DFT results

When AlNi6Co (space group P4/mmm) is calculated with r2SCAN, the enthalpy of formation is -0.20 eV/atom.

When IrPr4LiO8 (space group Cmmm) is calculated with r2SCAN, the enthalpy of formation is -2.94 eV/atom.